LiIrSe2 [R-3m, rhombohedral], biaxially strained by +3% in the (11-20) plane, cell otherwise fixed; WC; calculated band gap: 0.59 eV
MgPt5As [P4/mmm, tetragonal]; HSE06 hybrid DFT; calculated band gap: 0.00 eV
Nb2B3 [Imm2, orthorhombic]; DFT (PBEsol); calculated band gap: 0.00 eV
NaAlHfO4 [I-4, tetragonal]; r²SCAN+rVV10; calculated band gap: 4.61 eV